Simulation summary

crystal & space group & method & remark & magnetic moment per atom [μB/atom] \\
\hline
hexagonal TmHg6Tl & P-6m2 & r²SCAN & 4f moments left out & 0.00 \\
rhombohedral Fe3GaN & R-3m & r²SCAN & - & 0.00 \\